First-principles data

Q: What does r2SCAN+rVV10 give for ordered K0.5Na0.5AuO2 (space group P2/m, #10)?
A: The volume is 16 Å³ per atom.

Task: estimate the hybrid DFT (HSE06) result for ZnLaCsTe3 (space group Cmcm, #63).
Answer: computed least direct gap 2.32 eV
As measured, it has a band gap of 2.12 eV (orthorhombic, approximate).